compound; symmetry; case; functional; result; experiment
rock-salt LaO; Fm-3m; -; r²SCAN+rVV10; "volumetric mass density 7.62 g/cm^3; formation energy with respect to competing phases -15 meV/atom; crystal binding energy relative to isolated atoms 6.67 eV atom⁻¹; density of states at the Fermi energy 0.51 per eV per atom"; -
NaNbWO₆; R3; spin polarization neglected; r2SCAN; "volumetric mass density 5.72 g/cm^3; crystal binding energy relative to isolated atoms 6.16 eV atom⁻¹"; -
Ba₄Sb₂O; I4mm; -; r2SCAN; "volumetric mass density 5.23 g/cm^3; formation energy with respect to competing phases -60 meV/atom; crystal binding energy relative to isolated atoms 4.09 eV atom⁻¹"; -
Co₃MnO₄; I4/mmm; -; r²SCAN+U; "volumetric mass density 6.15 g/cm^3; formation energy with respect to competing phases 16 meV/atom"; -
Na2PoTe; Cmcm; -; r²SCAN+rVV10; "volumetric mass density 4.74 g/cm^3; crystal binding energy relative to isolated atoms 2.50 eV atom⁻¹"; -
Sr₂InGe₂; P4/mbm; -; PBEsol; "volumetric mass density 5.47 g/cm^3; density of states at the Fermi energy 0.46 per eV per atom"; -
ThAgHg; P6₃/mmc; -; r2SCAN; "volumetric mass density 12.55 g/cm^3; formation energy with respect to competing phases -13 meV/atom; crystal binding energy relative to isolated atoms 3.38 eV atom⁻¹; density of states at the Fermi energy 0.74 per eV per atom"; -
Mg₃TeO₆; R3̄; -; r2SCAN; "volumetric mass density 4.47 g/cm^3; crystal binding energy relative to isolated atoms 4.78 eV atom⁻¹"; density = 4.45 g/cm³ (single crystal, X-ray density, X-ray diffraction)
Zn₁₂Sb₂S₁₅; Cm; -; r²SCAN+rVV10; "volumetric mass density 4.12 g/cm^3; formation energy with respect to competing phases 37 meV/atom; crystal binding energy relative to isolated atoms 3.30 eV atom⁻¹"; -
Sr2TaSbO6; Pc; no spin; r2SCAN; "volumetric mass density 6.40 g/cm^3; crystal binding energy relative to isolated atoms 5.86 eV atom⁻¹"; -
K₃Ba₅Cu₁₀Te₁₆; P4mm; -; r2SCAN; "volumetric mass density 5.96 g/cm^3; formation energy with respect to competing phases 65 meV/atom; crystal binding energy relative to isolated atoms 3.39 eV atom⁻¹; density of states at the Fermi energy 0.23 per eV per atom"; -
PtSnS; Pca2₁; -; r2SCAN; "volumetric mass density 9.82 g/cm^3; formation energy with respect to competing phases -106 meV/atom; crystal binding energy relative to isolated atoms 4.63 eV atom⁻¹"; PtSnS (orthorhombic): density = 10.06 g/cm³ (X-ray density)